Simulation summary

Hf-Cr-Al compound Hf₂Cr₃Al (No. 166), zinc at the aluminum position, 1 out of 4; SOGGA; ΔE_sub 0.58 eV
CaBe2Ge2-type ThCo₂P₂, antimony at the phosphorus position (4-fold site), 1 out of 12; vdW-DF2; ΔE_sub 2.32 eV
Zr5Co2Ga (I4/mcm), Li substituting for Ga, 1 in 4; LDA (remark: doubtful: it includes the strain energy of another functional's geometry); ΔE_sub 2.24 eV
tantalum boride (Ta₃B₂) (No. 127), zirconium at the tantalum position (12-fold site), 1 out of 24; r²SCAN; ΔE_sub 1.09 eV
Pt2Te3 (R-3m), Ni substituting for Pt (next to 6 Te), 1 in 16; PET-OMat-S (machine-learned potential); ΔE_sub 0.69 eV
W-Zn-Al compound WZnAl₂ (No. 119), tantalum at the tungsten position, 1 out of 9; PET-OMAD-S (machine-learned potential); ΔE_sub -0.39 eV
Pd13Al9 (P-3m1), Zn substituting for Al (site 1 of 3), 1 in 18; HSE (remark: doubtful); ΔE_sub 0.74 eV
SnGeBi₂Te₅ (No. 160), sulfur at the tellurium position (next to 6 Bi), 1 out of 20; r2SCAN+rVV10; ΔE_sub -0.27 eV
Cs2TaSBr5 (I4mm), Cl substituting for Br (site 2 of 2), 1 in 20; SCAN (remark: doubtful: it includes the strain energy of another functional's geometry); ΔE_sub -0.43 eV
Ti-Sn compound Ti₂Sn (No. 194), bismuth at the titanium position (11-fold site), 1 out of 24; HSE; ΔE_sub 3.34 eV
Ti₃SiN₂ (No. 194), tin at the silicon position, 1 out of 8; r²SCAN; ΔE_sub 0.95 eV
Co-Al compound Co₂Al₅ (No. 194), gallium at the cobalt position (12-fold site), 1 out of 8; OFR2 (remark: doubtful: it includes the strain energy of another functional's geometry); ΔE_sub 2.56 eV